SevenNet-0 (machine-learned potential) gives Ni5Hg in #65 a B_0 of 150 GPa.